DFT results

With r2SCAN+rVV10, we obtain for triclinic C$_{13}$H$_{23}$N$_3$O$_3$ (space group No. 1) a band gap pressure coefficient of -39.0 meV/GPa, a theoretical band gap volume deformation potential of 0.50 eV, a theoretical a$_V$ (lowest direct gap) of 0.36 eV and a bulk modulus (K) of 12.8 GPa.
Calculations on tetragonal SrPt$_2$Ge$_2$ (space group No. 129) with r2SCAN yield a Fermi-level density of states of 0.42 per eV per atom.
With r2SCAN, we obtain for K2InNpO6 (space group Fm-3m) a NN Np–O separation of 2.01 Å, a NN In–O separation of 2.16 Å and a NN K–O separation of 2.95 Å.
With r2SCAN, we obtain for triclinic Tl$_3$TiOF$_5$ (space group No. 1) a 2p orbital population per O atom (occupied states) of 4.7, a centre of gravity of the occupied O 2p states with respect to the top of the valence band of -1.44 eV, a 2p orbital population per F atom (occupied states) of 5.6 and a centre of gravity of the occupied F 2p states with respect to the top of the valence band of -3.21 eV.
Calculations on cubic TiFeCoAl (space group No. 216) with r2SCAN yield a ΔH$_f$ of -0.47 eV per atom.
Calculations on Ra(BF4)Cl (space group Pmn21) with HSE06 yield a theoretical band-gap energy of 7.05 eV.
Calculations on monoclinic Li$_4$RhGeO$_6$ (space group No. 5) with r2SCAN yield a 2p orbital population per O atom (occupied states) of 5.1 and a centre of gravity of the occupied O 2p states with respect to the top of the valence band of -3.46 eV.
Calculations on CsLaMgTe₃ (space group Cmcm) with HSE06 yield a theoretical lowest direct bandgap of 2.65 eV, a theoretical band gap including spin-orbit coupling of 2.27 eV and a theoretical direct gap E$_g$,dir with spin-orbit coupling included of 2.39 eV.
With r2SCAN, we obtain for orthorhombic La$_2$Cu$_3$Zn$_5$ (space group No. 72) a mean atoms-in-molecules (AIM) charge on La of 1.43 e, a mean atoms-in-molecules (AIM) charge on Cu of -0.51 e and a mean atoms-in-molecules (AIM) charge on Zn of -0.27 e.
With r2SCAN shifted to the HSE06 gap, we obtain for orthorhombic AgTaO3 (space group Cmcm) an absorption threshold for vertical transitions at α = 1 μm⁻¹ of 3.35 eV, a theoretical optical absorption onset relative to E$_g$ of 0.08 eV, an absorption threshold for vertical transitions at α = 10 μm⁻¹ of 3.69 eV, an α$_{dir}$(589 nm) of 0.00 per μm and a photovoltaic efficiency limit of a 0.5 μm film from direct optical transitions of 2.0 %.
With r2SCAN, we obtain for hexagonal ThNi$_2$H$_2$ (space group No. 191) an imaginary dielectric function ε$_2$ (interband only) at 0.5 eV of 49, an imaginary dielectric function ε$_2$ (interband only) at 0.75 eV of 56, an imaginary dielectric function ε$_2$ (interband only) at 1 eV of 40, an imaginary dielectric function ε$_2$ (interband only) at 1.25 eV of 33, an imaginary dielectric function ε$_2$ (interband only) at 1.5 eV of 28 and an imaginary dielectric function ε$_2$ (interband only) at 2 eV of 16.
Calculations on Ni5AlSb (space group P4/mmm) with r2SCAN (remark: metallic, and in good metals electrons carry most of the heat) yield a Pugh's ductility index (B/G) of 2.48, a compressional wave velocity of 5.64 km/s, a v$_t$ of 2.89 km/s, a Debye velocity of 3.24 km/s, a Debye temperature θ$_D$ of 411 K and a minimum lattice thermal conductivity of 1.2 W/(m K).
With r2SCAN+rVV10, we obtain for rhombohedral CrSeS (space group No. 160) a Drude plasma frequency of 3.27 eV, a Fermi-surface rms average of v$_F$ of 3.91 ×10⁵ m/s, a ρ$_0$ × λ of 19.1 ×10⁻¹⁶ Ω m², a minimum unscreened plasma frequency of 1.80 eV, a max. plasma freq. of 3.79 eV and a ρλ along the most favorable axis of 14.2 ×10⁻¹⁶ Ω m².
Calculations on orthorhombic Sc$_4$AsP$_3$ (space group No. 65) with r2SCAN yield a K$_0$ of 100 GPa.
Calculations on orthorhombic La$_6$Ag$_5$ (space group No. 71) with r2SCAN yield a K$_0$ of 38 GPa.
Calculations on tetragonal Sc$_2$MgCo$_2$ (space group No. 83) with r2SCAN yield a NN Mg–Co separation of 2.64 Å and a NN Sc–Co separation of 2.65 Å.
With r2SCAN, we obtain for La2RhCuZn4 (space group Amm2) a reflectance (λ = 450 nm) of 55 %, a reflectance (λ = 550 nm) of 57 %, a reflectance (λ = 633 nm) of 54 % and a reflectance (λ = 650 nm) of 54 %.
With r2SCAN+U+rVV10, we obtain for trigonal TlNiRuCl$_6$ (space group No. 149) an n-type DOS effective mass of 5.1 m₀, a conduction band effective density of states N$_c$ at 300 K of 2.9e+20 per cm³, a separation between the lowest conduction band and the next one of the same spin of 1.23 eV, a hole mass of 9.5 m₀, a hole DOS effective mass of 9.7 m₀ and a N$_V$ (300 K) of 7.5e+20 per cm³.
Calculations on monoclinic V$_3$SIBr$_6$ (space group No. 8) with r2SCAN+U+rVV10 yield a magnitude of the V spin magnetic moment with spin-orbit coupling of 1.82 μB and a net spin moment with SOC of 6.00 μB per formula unit.
Calculations on tetragonal SrMgPt (space group No. 129) with r2SCAN yield an imaginary dielectric function ε$_2$ (interband only) at 0.5 eV of 34, an imaginary dielectric function ε$_2$ (interband only) at 0.75 eV of 28, an imaginary dielectric function ε$_2$ (interband only) at 1 eV of 26, an imaginary dielectric function ε$_2$ (interband only) at 1.25 eV of 32, an imaginary dielectric function ε$_2$ (interband only) at 1.5 eV of 32 and an imaginary dielectric function ε$_2$ (interband only) at 2 eV of 12.
Calculations on monoclinic Pd$_2$Pt$_3$Ga$_2$ (space group No. 12) with r2SCAN yield a 4d orbital population per Pd atom (occupied states) of 9.3, a palladium 4d band centre (filled states only, Fermi level at zero) of -2.91 eV, a 5d orbital population per Pt atom (occupied states) of 9.0, a platinum 5d band centre (filled states only, Fermi level at zero) of -3.23 eV, a 4s orbital population per Ga atom (occupied states) of 1.1 and a gallium 4s band centre (filled states only, Fermi level at zero) of -7.60 eV.
Calculations on monoclinic Mg$_2$Ag$_2$Ga$_3$ (space group No. 12) with r2SCAN yield a 4d orbital population per Ag atom (occupied states) of 9.7, a silver 4d band centre (filled states only, Fermi level at zero) of -5.91 eV, a 4s orbital population per Ga atom (occupied states) of 1.3, a gallium 4s band centre (filled states only, Fermi level at zero) of -6.67 eV, a 4p orbital population per Ga atom (occupied states) of 2.7 and a gallium 4p band centre (filled states only, Fermi level at zero) of -3.52 eV.
Calculations on triclinic GeTeCl (space group No. 2) with r2SCAN+rVV10 yield an average volume per atom of 28.5 Å^3/atom.
Calculations on WMnPt2 (space group P4/mmm) with r2SCAN yield a minimum Mn–Mn interatomic distance of 2.76 Å, a minimum Pt–Pt interatomic distance of 2.76 Å and a minimum W–W interatomic distance of 2.76 Å.
Calculations on tetragonal Ag$_2$GaGeS$_4$ (space group No. 82) with r2SCAN yield a d(log moment)/d(log volume) of 0.55 and a bulk modulus (K) of 61.2 GPa.
Calculations on monoclinic Cu$_2$ZnGeTeS$_3$ (space group No. 8) with r2SCAN shifted to the HSE06 gap yield a n$_b$(589 nm) of 2.77, a refractive index at 589 nm for light polarized at 6° to a of 3.28 and a refractive index at 589 nm for light polarized nearly perpendicular to the ab plane of 3.53.
With r2SCAN, we obtain for 3R beta-CuSCN a 3d orbital population per Cu atom (occupied states) of 9.7, a centre of gravity of the occupied Cu 3d states with respect to the top of the valence band of -2.05 eV, a 2p orbital population per C atom (occupied states) of 2.2, a centre of gravity of the occupied C 2p states with respect to the top of the valence band of -5.88 eV, a 2p orbital population per N atom (occupied states) of 3.7 and a centre of gravity of the occupied N 2p states with respect to the top of the valence band of -5.78 eV.
With r2SCAN, we obtain for the Mössbauer hyperfine parameters of 193Ir in hexagonal Y$_2$IrGa$_3$ (space group No. 194) a chemical isomer shift of Ir relative to iridium metal of -0.07 mm/s.
Calculations on hexagonal TiAu$_3$Zn$_5$ (space group No. 193) with r2SCAN yield a mean atoms-in-molecules (AIM) charge on Ti of 1.25 e, a mean atoms-in-molecules (AIM) charge on Au of -1.03 e and a mean atoms-in-molecules (AIM) charge on Zn of 0.37 e.
Calculations on Ca₆Ag₂AuN (space group P2₁/c) with r2SCAN yield a Ca 3d contribution to N(E$_F$) in states per eV per Ca atom of 0.25, an Ag 4d contribution to N(E$_F$) in states per eV per Ag atom of 0.009, an Au 5d contribution to N(E$_F$) in states per eV per Au atom of 0.014 and a N 2p contribution to N(E$_F$) in states per eV per N atom of 0.087.
Experiment gives P (red) a Debye temperature of 800 K (298 K). With r2SCAN+rVV10, we obtain for orthorhombic P (space group No. 38) a Pugh's ductility index (B/G) of 1.55, a compressional wave velocity of 4.43 km/s, a v$_t$ of 2.61 km/s, a Debye velocity of 2.89 km/s, a Debye temperature θ$_D$ of 310 K and a minimum lattice thermal conductivity of 0.70 W/(m K).
With r2SCAN, we obtain for tetragonal Y$_5$Rh$_4$In (space group No. 123) an Y 4d contribution to N(E$_F$) in states per eV per Y atom of 0.33, a Rh 4d contribution to N(E$_F$) in states per eV per Rh atom of 0.41, an In 5s contribution to N(E$_F$) in states per eV per In atom of 0.036 and an In 5p contribution to N(E$_F$) in states per eV per In atom of 0.42.